Calculated properties

[HSE06] zinc-blende BN, magnesium–vacancy complex (Mg_B–V_N), spin-1/2 defect with charge +1 in a roughly C_3v configuration: total net spin on boron atoms = 0.59 electrons, total net spin on magnesium atoms = 0.17 electrons, total net spin on nitrogen atoms = 0.24 electrons